Simulation summary

According to r2SCAN+rVV10, a free-standing (110) film of 6 cation layers cut from tetragonal (P42/nmc) ZrO2 (indexed on a 3.6 × 3.6 × 5.2 Å cell, 2×1 cell, bare, held to its symmetry) (remark: this method missed its lab check; keeps its phase only while its symmetry is held) has a deviation of the cation interplanar spacing d_1,2 from its bulk value (planes indexed from the surface, averaged over the two film surfaces) of -3.1 %, a deviation of the cation interplanar spacing d_2,3 from its bulk value (planes indexed from the surface, averaged over the two film surfaces) of 2.2 % and a deviation of the cation interplanar spacing d_3,4 from its bulk value (planes indexed from the surface, averaged over the two film surfaces) of -0.1 %.
At the r2SCAN+rVV10 level, a free-standing (010) film of 5 cation layers cut from monoclinic (P21/c) Hf0.5Zr0.5O2 (Hf and Zr in alternate planes, bare) (remark: this method missed its lab check; it may have no barrier to the lower form; only metastable) shows a deviation of the cation interplanar spacing d_1,2 from its bulk value (planes indexed from the higher-vacuum-level surface) of -7.9 %, a deviation of the cation interplanar spacing d_2,3 from its bulk value (planes indexed from the higher-vacuum-level surface) of 1.6 %, a deviation of the cation interplanar spacing d_3,4 from its bulk value (planes indexed from the higher-vacuum-level surface) of 0.2 % and a deviation of the cation interplanar spacing d_4,5 from its bulk value (planes indexed from the higher-vacuum-level surface) of 0.3 %.
At the r2SCAN+rVV10 level, a free-standing slab model of the (010) surface of polar orthorhombic Pmn2_1 HfO2 containing 2 cation layers (indexed on a 3.4 × 5.1 × 3.8 Å cell, bare) (remark: this method missed its lab check) shows a deviation of the cation interplanar spacing d_1,2 from its bulk value (planes indexed from the surface, averaged over the two film surfaces) of 1.2 %.